When Ba1 Fe1 O4 (Pnma) is calculated with r²SCAN+U, the heat of formation is -1.7 eV per atom.
We ran r²SCAN on Lu2(CN2)3 (R-3c) and found that its heat of formation is -0.9 eV per atom.